Computed values

Formula & Space group & Method & Result \\
\hline
N5Nb2Zr3 & C2/m & r²SCAN & lattice constant a 10.68 Å; b 3.192 Å; length of lattice vector c 7.769 Å \\
Ag3Pd5 & Fmmm & r²SCAN & lattice constant a 5.578 Å; b 8.095 Å; length of lattice vector c 11.14 Å; ρ 11.30 g/cm3; average nearest-neighbor distance 2.766 Å; shortest nearest-neighbor distance 2.758 Å \\